First-principles data

At the harmonic transition-state theory on rev-vdW-DF2 level, the bond-breaking step MoOCl₃* → MoCl₃* + oxygen adatom on molybdenum (110) with a preadsorbed CH₃ density of 7.1 nm⁻² (slab area 1.12 × 10⁻¹⁴ cm² per cell) (remark: this method missed its lab check on clean surfaces' barriers; the saddle has no imaginary mode on a rigid slab; the layer rearranges into a higher form than its reference, and a lower one may exist; may be too fast, as any rise to the separated fragments isn't counted; further bonds break past the saddle) shows a log10(reaction probability per collision from the gas) at 300 °C, site blocking by the layer ignored of 0.0. According to harmonic transition-state theory on rev-vdW-DF2, the reaction Ir(EtCp)(chd)* → Ir(cyclo[CH2CHCHCHCHCH])(EtCp)* + H* on Ir(211) precovered with 7.7 O per nm² (1.82 nm² cell, chd: 1,3-cyclohexadiene) (remark: this method missed its lab check on clean surfaces' barriers; a lower path may have been missed; may be too fast, as any rise to the separated fragments isn't counted) has a log10(reaction probability per collision from the gas) at 300 °C, site blocking by the layer ignored of 0.0. At the harmonic transition-state theory on RPBE//rev-vdW-DF2 level, the reaction CH3CH2I* → CH2CH2I* + H* on Ru(0001) precovered with 4.9 I per nm² (1.02 nm² cell) shows a log10(reaction probability per collision from the gas) at 300 °C, site blocking by the layer ignored of -21.4.